Calculated properties

[r2SCAN+rVV10 with HSE06 band edges] fcc copper(100) contact on orthorhombic calcium zirconate (010) (remark: this method failed a lab check: a barrier's change between two metals on one substrate): electron barrier = 2.15 eV, hole barrier = 3.48 eV
[r2SCAN+rVV10 with HSE06 band edges] rutile iridium oxide (100) contact on rhombohedral KPrS2(10-14) (remark: this method failed a lab check: a barrier's change between two metals on one substrate; 4f levels left out): electron barrier = 1.41 eV, hole barrier = 1.67 eV
[r2SCAN with HSE06 band edges] Re on Cd2SeTe(001) (remark: this method failed a lab check: a barrier's change between two contacts on one III–V crystal; this method failed a lab check: a barrier's change between two nitrides or other such compounds on Si or Ge): electron barrier = 0.296 eV, hole barrier = 0.801 eV
[r2SCAN with hybrid band edges] amorphous Si0.8P0.2O2.1 deposited on 4H-SiC (remark: a learned potential made the glass; this method failed a lab check: barrier for electrons): electron barrier = 3.61 eV
[r2SCAN+rVV10 with HSE06 band edges] copper(111) on top of yttrium fluoride (010) (β-YF3 type): electron barrier = 3.97 eV
[r2SCAN+rVV10 with HSE06 band edges] hexagonal tantalum disilicide (10-10) contact on cubic sodium chloride (100) (remark: this method failed a lab check: a barrier's change between two metals on one substrate): electron barrier = 1.66 eV, hole barrier = 5.02 eV
[r2SCAN with HSE06 band edges] lutetium/germanium(111) contact: electron barrier = 0.252 eV, hole barrier = 0.401 eV
[r2SCAN+rVV10 with HSE06 band edges] hexagonal cobalt(0001) contact on cubic gallium phosphide (111)B (remark: this method failed a lab check: a barrier's change between two metals on one substrate): electron barrier = 1.27 eV, hole barrier = 0.945 eV